Computed values

| formula | space group | case | functional | volume [Å³ per atom] |
|---|---|---|---|---|
| Ti2PtNiSi2 | R3m | +1.2% uniaxial strain along [11-20] | SCAN+rVV10 | 15.4 |
| RbTlSc2Se4 | P-6m2 | - | DFT-PBEsol | 25.7 |